First-principles data

PET-OMat-S (machine-learned potential) run on Zn5Ni4Ir (P4/mmm) finished: shear modulus (Hill average) = 42.99 GPa, Young's modulus (Hill average) = 118.2 GPa, elastic constant C11 = 171.7 GPa, elastic constant C12 = 164.3 GPa, elastic constant C13 = 135.1 GPa, elastic constant C33 = 208.1 GPa
PET-OMAD-S+D3(BJ) (machine-learned potential) run on Ga2TeS (C2/m) finished: shear modulus (Hill average) = 20.25 GPa, Young's modulus (Hill average) = 51.16 GPa, Poisson's ratio (Hill average) = 0.263
MACE-MPA-0 (machine-learned potential) run on Mn5Ni (P-62m) finished: shear modulus (Hill average) = 66.26 GPa, Young's modulus (Hill average) = 169.4 GPa, elastic constant C11 = 248.3 GPa, elastic constant C12 = 110.0 GPa, elastic constant C13 = 35.88 GPa, elastic constant C33 = 286.5 GPa
PET-OMAD-S (machine-learned potential) run on CsAgCdTe2 (I-4m2) finished: shear modulus (Hill average) = 9.46 GPa, Young's modulus (Hill average) = 24.85 GPa, elastic constant C11 = 48.44 GPa, elastic constant C12 = 10.04 GPa, elastic constant C13 = 14.48 GPa, elastic constant C33 = 28.94 GPa
PET-OMAD-S (machine-learned potential) run on InGaAl4Sb4As2 (Cm) finished: shear modulus (Hill average) = 28.36 GPa, Young's modulus (Hill average) = 72.20 GPa, highest zone-centre vibration of the computed cell = 339.6 cm⁻¹, energy of mixing from InGaAl4Sb6 and InGaAl4As6 in the Cm structure = 24.03 meV/atom, Poisson's ratio (Hill average) = 0.273, Vickers hardness (empirical estimate) = 4.283 GPa
PET-OMAD-S (machine-learned potential) run on ZnCd4STe4 (R3m) finished: shear modulus (Hill average) = 15.32 GPa, Young's modulus (Hill average) = 41.18 GPa, elastic constant C11 = 67.69 GPa, elastic constant C12 = 32.50 GPa, elastic constant C13 = 29.79 GPa, elastic constant C33 = 76.76 GPa
PET-OMAD-S (machine-learned potential) run on Au4HfSc (P4/mmm) finished: shear modulus (Hill average) = 48.73 GPa, Young's modulus (Hill average) = 131.4 GPa, elastic constant C11 = 168.1 GPa, elastic constant C12 = 146.2 GPa, elastic constant C13 = 102.5 GPa, elastic constant C33 = 271.1 GPa
PET-MAD-S 1.6 (machine-learned potential) run on KFrI2 (R-3m) finished: shear modulus (Hill average) = 4.59 GPa, Young's modulus (Hill average) = 11.85 GPa, elastic constant C11 = 13.26 GPa, elastic constant C12 = 5.16 GPa, elastic constant C13 = 8.10 GPa, elastic constant C33 = 18.66 GPa
PET-OMAD-S (machine-learned potential) run on Zn3Sr (Pmmn) finished: shear modulus (Hill average) = 23.86 GPa, Young's modulus (Hill average) = 59.58 GPa, Poisson's ratio (Hill average) = 0.248, longitudinal speed of sound in a polycrystal = 3.599 km/s, transverse speed of sound in a polycrystal = 2.083 km/s, elastic Debye temperature = 247.8 K
PBEsol run on LaBaPSe (R3m) finished: shear modulus (Hill average) = 31.83 GPa, Young's modulus (Hill average) = 80.12 GPa, elastic constant C11 = 95.93 GPa, elastic constant C12 = 30.12 GPa, elastic constant C13 = 39.27 GPa, elastic constant C33 = 88.73 GPa
MACE-MPA-0 (machine-learned potential) run on AlCd2AgO4 (I-42m) finished: shear modulus (Hill average) = 23.58 GPa, Young's modulus (Hill average) = 65.32 GPa, elastic constant C11 = 122.7 GPa, elastic constant C12 = 91.88 GPa, elastic constant C13 = 84.14 GPa, elastic constant C33 = 100.3 GPa
PET-OMat-S (machine-learned potential) run on PbCdAg12Mg10 (C2/m) finished: shear modulus (Hill average) = 21.09 GPa, Young's modulus (Hill average) = 56.65 GPa, highest zone-centre vibration of the computed cell = 243.0 cm⁻¹, energy of mixing from Mg5Ag6Pb and Mg5Ag6Cd in the Immm structure = 0.392 meV/atom, Poisson's ratio (Hill average) = 0.343, longitudinal speed of sound in a polycrystal = 3.620 km/s
PET-OMat-S+D3(BJ) (machine-learned potential) run on Sb6Se4S2Te3 (P-1) (remark: doubtful: it relaxed to a cell whose proportions differ from the given one's by over 8%) finished: shear modulus (Hill average) = 17.69 GPa, Young's modulus (Hill average) = 45.44 GPa, highest zone-centre vibration of the computed cell = 217.4 cm⁻¹, Poisson's ratio (Hill average) = 0.284
MACE-MPA-0 (machine-learned potential) run on Zn2CdMgSeS3 (Cm) finished: shear modulus (Hill average) = 21.94 GPa, Young's modulus (Hill average) = 58.21 GPa, highest zone-centre vibration of the computed cell = 347.1 cm⁻¹, energy of mixing from MgCdZn2S4 and MgCdZn2Se4 in the R3m structure = 21.76 meV/atom, Poisson's ratio (Hill average) = 0.327, longitudinal speed of sound in a polycrystal = 4.650 km/s
MACE-MPA-0 (machine-learned potential) run on CrVTa2 (P4/mmm) finished: shear modulus (Hill average) = 70.35 GPa, Young's modulus (Hill average) = 189.7 GPa, elastic constant C11 = 366.7 GPa, elastic constant C12 = 137.2 GPa, elastic constant C13 = 134.9 GPa, elastic constant C33 = 331.8 GPa
SevenNet-l3i5 (machine-learned potential) run on Pt5Fe4V (P4/mmm) finished: shear modulus (Hill average) = 64.88 GPa, Young's modulus (Hill average) = 177.3 GPa, elastic constant C11 = 309.0 GPa, elastic constant C12 = 141.8 GPa, elastic constant C13 = 193.7 GPa, elastic constant C33 = 341.9 GPa
MACE-MPA-0 (machine-learned potential) run on orthorhombic perovskite InYO3 finished: shear modulus (Hill average) = 55.92 GPa, Young's modulus (Hill average) = 148.9 GPa, Poisson's ratio (Hill average) = 0.331, longitudinal speed of sound in a polycrystal = 5.963 km/s, transverse speed of sound in a polycrystal = 2.995 km/s, elastic Debye temperature = 420.9 K
PET-OMat-S (machine-learned potential) run on InNi8 (I4/mmm) finished: shear modulus (Hill average) = 70.42 GPa, Young's modulus (Hill average) = 186.6 GPa, elastic constant C11 = 290.2 GPa, elastic constant C12 = 95.71 GPa, elastic constant C13 = 148.1 GPa, elastic constant C33 = 237.6 GPa
SevenNet-l3i5+D3(BJ) (machine-learned potential) run on ZnCd2MgS4 (R3m) finished: shear modulus (Hill average) = 16.12 GPa, Young's modulus (Hill average) = 44.53 GPa, elastic constant C11 = 87.18 GPa, elastic constant C12 = 49.96 GPa, elastic constant C13 = 46.36 GPa, elastic constant C33 = 102.8 GPa
SevenNet-l3i5 (machine-learned potential) run on La2GeS5 (Pbam) finished: shear modulus (Hill average) = 32.66 GPa, Young's modulus (Hill average) = 85.77 GPa, Poisson's ratio (Hill average) = 0.313, longitudinal speed of sound in a polycrystal = 4.979 km/s, transverse speed of sound in a polycrystal = 2.597 km/s, elastic Debye temperature = 309.2 K
PBEsol run on K2FeRuS6 (R3m) finished: shear modulus (Hill average) = 15.37 GPa, Young's modulus (Hill average) = 39.94 GPa, highest zone-centre vibration of the computed cell = 418.6 cm⁻¹, energy of mixing from KRuS3 and KFeS3 in the R-3m structure = 1.314 meV/atom, Poisson's ratio (Hill average) = 0.299, longitudinal speed of sound in a polycrystal = 4.027 km/s
EAM (force field) run on Co5Pt6Ni (Immm) finished: shear modulus (Hill average) = 64.44 GPa, Young's modulus (Hill average) = 176.9 GPa, Poisson's ratio (Hill average) = 0.373, longitudinal speed of sound in a polycrystal = 4.397 km/s, transverse speed of sound in a polycrystal = 1.981 km/s, elastic Debye temperature = 284.0 K
PBEsol run on K2O6ICl (Pm) finished: shear modulus (Hill average) = 10.18 GPa, Young's modulus (Hill average) = 25.97 GPa, highest zone-centre vibration of the computed cell = 946.2 cm⁻¹, Poisson's ratio (Hill average) = 0.276, longitudinal speed of sound in a polycrystal = 3.274 km/s, transverse speed of sound in a polycrystal = 1.822 km/s
PET-OMat-S (machine-learned potential) run on AuLa2Ge (Fm-3m) finished: shear modulus (Hill average) = 17.75 GPa, Young's modulus (Hill average) = 48.46 GPa, elastic constant C11 = 85.43 GPa, elastic constant C12 = 47.06 GPa, elastic constant C44 = 16.85 GPa, Poisson's ratio (Hill average) = 0.365
MACE-MPA-0 (machine-learned potential) run on AlPt7Ge2 (I4/mmm) finished: shear modulus (Hill average) = 59.61 GPa, Young's modulus (Hill average) = 162.4 GPa, elastic constant C11 = 267.2 GPa, elastic constant C12 = 182.1 GPa, elastic constant C13 = 166.0 GPa, elastic constant C33 = 220.1 GPa
SevenNet-l3i5 (machine-learned potential) run on BiBaLiI6 (P312) finished: shear modulus (Hill average) = 4.90 GPa, Young's modulus (Hill average) = 13.04 GPa, elastic constant C11 = 21.80 GPa, elastic constant C12 = 11.10 GPa, elastic constant C13 = 9.63 GPa, elastic constant C33 = 14.74 GPa
MACE-MPA-0 (machine-learned potential) run on InAl3Cd2O8 (R-3m) finished: shear modulus (Hill average) = 64.76 GPa, Young's modulus (Hill average) = 170.1 GPa, highest zone-centre vibration of the computed cell = 673.5 cm⁻¹, energy of mixing from CdIn2O4 and CdAl2O4 in the Fd-3m structure = 21.22 meV/atom, Poisson's ratio (Hill average) = 0.313, longitudinal speed of sound in a polycrystal = 6.524 km/s
PET-OMAD-S (machine-learned potential) run on Ga3In3Cu2P4S4 (I222) finished: shear modulus (Hill average) = 31.99 GPa, Young's modulus (Hill average) = 83.75 GPa, highest zone-centre vibration of the computed cell = 364.4 cm⁻¹, energy of mixing from CuIn3P2S2 and CuGa3P2S2 in the P-4m2 structure = 5.959 meV/atom, Poisson's ratio (Hill average) = 0.309, longitudinal speed of sound in a polycrystal = 5.013 km/s
PET-OMAD-S (machine-learned potential) run on Ta3Zr3Si2Ge (P-62m) finished: shear modulus (Hill average) = 72.21 GPa, Young's modulus (Hill average) = 188.0 GPa, elastic constant C11 = 266.2 GPa, elastic constant C12 = 112.9 GPa, elastic constant C13 = 122.7 GPa, elastic constant C33 = 189.1 GPa
PET-MAD-S 1.6 (machine-learned potential) run on YMg2As2 (P-3m1) finished: shear modulus (Hill average) = 35.57 GPa, Young's modulus (Hill average) = 89.91 GPa, elastic constant C11 = 109.0 GPa, elastic constant C12 = 45.84 GPa, elastic constant C13 = 41.10 GPa, elastic constant C33 = 98.68 GPa
SevenNet-0 (machine-learned potential) run on Pt5FePd (Cm) finished: shear modulus (Hill average) = 44.29 GPa, Young's modulus (Hill average) = 124.2 GPa, highest zone-centre vibration of the computed cell = 180.6 cm⁻¹, Poisson's ratio (Hill average) = 0.402, longitudinal speed of sound in a polycrystal = 3.864 km/s, transverse speed of sound in a polycrystal = 1.562 km/s
PET-MAD-S 1.6+D3(BJ) (machine-learned potential) run on Zn2AgCu3Si2S8 (C2) finished: shear modulus (Hill average) = 27.08 GPa, Young's modulus (Hill average) = 72.98 GPa, highest zone-centre vibration of the computed cell = 500.1 cm⁻¹, energy of mixing from Cu2ZnSiS4 and Ag2ZnSiS4 in the I-4 structure = 17.91 meV/atom, Poisson's ratio (Hill average) = 0.348, longitudinal speed of sound in a polycrystal = 5.249 km/s